Simulation summary

We ran LDA on r²SCAN+rVV10 geometries on Y_Hf at the 180° domain wall on (100) in polar orthorhombic HfO2 (space group Pca2_1) (with the tetragonal pattern kept and the polar layers in register, charge -1, defect at (0.5, 0, 0.5) of the non-polar parent's cell, one defect per 51 Å² of wall, wall moving with oxygen staying in its cation tetrahedron) (remark: not checked against measurements; the fixed cell favours places midway through a step; depends on the cell's width; uncorrected for its images' field, which can attract the wall) and found that its Ea for the wall step through the defect, easier direction is 0.262 eV, its migration barrier for the domain-wall step through the defect, harder direction is 0.265 eV, its overall energy barrier for the domain wall to pass the defect, easier direction is 0.354 eV and its overall barrier to wall passage through the defect, higher-barrier direction is 0.356 eV.

We ran r²SCAN+rVV10 on V_O point defect at the 180° DW on (010) in o-HfO2 (Pca2_1) (with the tetragonal pattern reversed and the polar layers in register, which is locally Pbca, charge 0, defect at (0.25, 0.75, 0.25) of the non-polar parent's cell, 3-fold O site, one defect per 53 Å² of wall, wall moving with oxygen staying in its cation tetrahedron) (remark: not checked against measurements) and found that its Ea for the wall step through the defect, easier direction is 1.872 eV, its migration barrier for the domain-wall step through the defect, harder direction is 1.932 eV, its overall energy barrier for the domain wall to pass the defect, easier direction is 2.137 eV, its overall barrier to wall passage through the defect, higher-barrier direction is 2.137 eV and its pristine-wall migration barrier for the same area of wall is 2.124 eV.